compound  system  method  remark  result  expt.
K(110) deposited on MoB(112)  -  r²SCAN+rVV10  -  interfacial work of separation 1.22 J m⁻²; adhesion work (no more than twice the surface energy of the metal) 0.26 J m⁻²; Young's contact angle 0 °; interlayer distance at the interface 2.52 Å  -
BiNi gate electrode on a-Al₂O₃  -  r2SCAN  a learned potential made the glass; this method failed a lab check: effective work function on HfO₂  gate electrode EWF 4.355 eV  -
monoclinic Ir₄Si₅(100)/cubic SrTe(100)  -  r²SCAN+rVV10  -  shortest nearest-neighbour distance across the interface 2.65 Å; potential step due to the interface dipole 1.32 eV  -
Nb5Si3 on AlN(000-1)  -  r²SCAN with HSE06 band edges  this method failed its lab check  electron Schottky barrier 2.40 eV; hole Schottky barrier 3.21 eV  -
Gd/InAlP₂(110) metal-semiconductor junction  -  r2SCAN  -  interfacial energy per unit area (γ_int) -3.04 J m⁻²  -
cubic Co₂MnSi(111)/cubic CaF₂(111) stack  -  r²SCAN+rVV10 with HSE06 band edges  this method failed a lab check: a barrier's change between two metals on one substrate  electron Schottky barrier 2.66 eV; hole Schottky barrier 6.83 eV  -
Pm-3m LuPd(110) on I4/mmm Dy2O2Te(103)  -  r²SCAN+rVV10  this method failed a lab check: work of separation  interfacial work of separation 1.35 J m⁻²  -
tetragonal SrNb₄O₆(001)/cubic Ag₃PO₄(100) stack  -  r²SCAN+rVV10 with HSE06 band edges  this method failed a lab check: a barrier's change between two metals on one substrate  electron Schottky barrier 1.01 eV; hole Schottky barrier 0.75 eV  -
cubic CuCl(110) on top of cubic GaP(110)  -  HSE06  not checked against measurements  ΔEv (CuCl relative to GaP) -0.03 eV; ΔEc (CuCl relative to GaP) 0.11 eV  -
In0.875Al0.125As/Al0.625Ga0.375Sb on GaSb(001)  -  HSE06 + spin-orbit coupling  -  ΔEc (Al₀.₆₂₅Ga₀.₃₇₅Sb relative to In₀.₈₇₅Al₀.₁₂₅As) 1.236 eV; ΔEv (In₀.₈₇₅Al₀.₁₂₅As relative to Al₀.₆₂₅Ga₀.₃₇₅Sb) -0.383 eV; calculated band gap of In₀.₈₇₅Al₀.₁₂₅As 0.448 eV; calculated band gap of Al₀.₆₂₅Ga₀.₃₇₅Sb 1.302 eV  -
GaTe/HfS₃ heterobilayer  -  r²SCAN+rVV10 with HSE06 band edges  -  ΔEc (GaTe relative to HfS₃) 1.050 eV  -
rhombohedral Ba₂NF(0001) on top of orthorhombic BaB₂Se₆(001)  -  r²SCAN+rVV10 with HSE06 band edges  -  ΔEv (Ba₂NF relative to BaB₂Se₆) 1.35 eV; ΔEc (Ba₂NF relative to BaB₂Se₆) 0.60 eV  -
a-Y₀.₆Si₀.₄O₁.₇/4H-SiC gate stack  -  r²SCAN with hybrid band edges  a learned potential made the glass; this method failed a lab check: barrier for electrons  ΔEc (Y₀.₆Si₀.₄O₁.₇ relative to 4H-SiC) 1.328 eV  -
γ-Li₃PO₄(100) on top of layered LiNbO₂(0001)  -  r²SCAN+rVV10 with HSE06 band edges  -  ΔEv (Li₃PO₄ relative to LiNbO₂) -4.49 eV; ΔEc (Li₃PO₄ relative to LiNbO₂) 1.12 eV  -
YCu₅/SiGe(110) metal-semiconductor junction  -  r²SCAN with HSE06 band edges  this method failed its lab check  electron Schottky barrier 0.49 eV; hole Schottky barrier 0.54 eV  -
orthorhombic FeAl₆(001)/orthorhombic Ag₃Sn(001)  -  r²SCAN+rVV10  -  interfacial work of separation 1.99 J m⁻²; shortest nearest-neighbour distance across the interface 2.49 Å; contact potential across the interface 0.04 eV  -
a-Zn₀.₉Hf₀.₁O₀.₆₇N₀.₂₉/GaN gate stack  -  r²SCAN with hybrid band edges  a learned potential made the glass  ΔEv (GaN relative to Zn₀.₉Hf₀.₁O₀.₆₇N₀.₂₉) -0.043 eV  -
cubic Sr₃SnO(110)/cubic ZnSe(110)  -  r²SCAN+rVV10  this method failed a lab check: work of separation  interfacial work of separation 1.12 J m⁻²  -
tetragonal PtS(101)/monoclinic HfS₃(001)  -  r²SCAN+rVV10  -  interfacial work of separation 0.34 J m⁻²; shortest nearest-neighbour distance across the interface 2.54 Å; potential step due to the interface dipole 0.87 eV  -
tetragonal W₅Si₃(110)/orthorhombic K₂PtS₂(001) stack  -  r²SCAN+rVV10 with HSE06 band edges  this method failed a lab check: a barrier's change between two metals on one substrate  electron Schottky barrier 0.52 eV; hole Schottky barrier 1.89 eV  -
cubic BaZrO₃(110) on top of cubic Gd₃Ga₅O₁₂(110)  -  r²SCAN+rVV10 with HSE06 band edges  4f levels left out  ΔEv (BaZrO₃ relative to Gd₃Ga₅O₁₂) 0.35 eV; ΔEc (BaZrO₃ relative to Gd₃Ga₅O₁₂) -0.17 eV  -
hexagonal SrPd₅(10-10)/tetragonal BaSrTi₂O₆(110) [perovskite (100)]  -  r²SCAN+rVV10  this method failed a lab check: work of separation  interfacial work of separation 1.54 J m⁻²  -
substitutional Zn on Ge or Si sites at the Si₀.₇₅Ge₀.₂₅/Si(001) interface  areal density 1.69 × 10¹⁴ cm⁻²  HSE06  the alloy is an ordered stand-in  energy on the substitutional site in the interior of Si relative to the main interface site 0.32 eV; energy change on moving the impurity from the main interface site to the Si site in the first atomic layer of Si₀.₇₅Ge₀.₂₅ 0.11 eV; ΔE (substituting for Si in Si₀.₇₅Ge₀.₂₅ atomic layer 2, relative to the main interface site) 0.00 eV; energy at the Si site in bulk Si₀.₇₅Ge₀.₂₅ relative to the main interface site -0.04 eV  -
tetragonal InGaAs₂(100) [zincblende (110)] on top of zinc-blende ZnTe(110)  -  HSE06  not checked against measurements  ΔEv (InGaAs₂ relative to ZnTe) 0.14 eV; ΔEc (InGaAs₂ relative to ZnTe) -1.32 eV  -
Zn0.125Cd0.8125Mg0.0625Te/Hg0.375Mg0.625Te on CdTe(110)  -  HSE06 + spin-orbit coupling  -  ΔEc (Hg₀.₃₇₅Mg₀.₆₂₅Te relative to Zn₀.₁₂₅Cd₀.₈₁₂₅Mg₀.₀₆₂₅Te) -0.076 eV; ΔEv (Zn₀.₁₂₅Cd₀.₈₁₂₅Mg₀.₀₆₂₅Te relative to Hg₀.₃₇₅Mg₀.₆₂₅Te) 0.155 eV; calculated band gap of Zn₀.₁₂₅Cd₀.₈₁₂₅Mg₀.₀₆₂₅Te 1.331 eV; calculated band gap of Hg₀.₃₇₅Mg₀.₆₂₅Te 1.409 eV  -
tetragonal Ca₂ZnN₂(001)/cubic YN(100)  -  r²SCAN+rVV10  -  interfacial work of separation 2.20 J m⁻²; shortest nearest-neighbour distance across the interface 2.39 Å; potential step due to the interface dipole -1.87 eV  -
F-43m GaAs(100) on P-4m2 AlInP2(001) [zincblende (100)], fit 4  -  r²SCAN+rVV10 with HSE06 band edges  not checked against measurements  ΔEv (GaAs relative to AlInP₂) 0.73 eV; ΔEc (GaAs relative to AlInP₂) -0.15 eV  the interface of GaAs with In0.5Al0.5P: valence band offset = 0.62 eV (GaAs's edge is the higher), conduction band offset = 0.31 eV (In0.5Al0.5P's edge is the higher)
PtSeS on MoSe2  -  r²SCAN+rVV10  -  binding energy Eb 16.35 meV/Å^2; van der Waals gap 3.39 Å; interface dipole barrier 0.16 eV  -
tetragonal TiAl(101)/perovskite GdScO₃(110)  -  r²SCAN+rVV10  this method failed a lab check: work of separation  interfacial work of separation 2.02 J m⁻²  -
cubic SrO(100) on top of orthorhombic BiInO₃(110)  -  r²SCAN+rVV10 with HSE06 band edges  -  ΔEv (SrO relative to BiInO₃) 0.27 eV  -
a-Si₀.₆Al₀.₄O₀.₇₂N₀.₇₂/GaAs gate stack  -  r²SCAN with hybrid band edges  a learned potential made the glass; this method failed its lab check  ΔEc (Si₀.₆Al₀.₄O₀.₇₂N₀.₇₂ relative to GaAs) 2.521 eV; ΔEv (GaAs relative to Si₀.₆Al₀.₄O₀.₇₂N₀.₇₂) 2.083 eV  -
orthorhombic GeS(100)/orthorhombic AlTaO₄(001)  -  r²SCAN+rVV10  -  interfacial work of separation 0.34 J m⁻²; shortest nearest-neighbour distance across the interface 2.92 Å; potential step due to the interface dipole 0.06 eV  -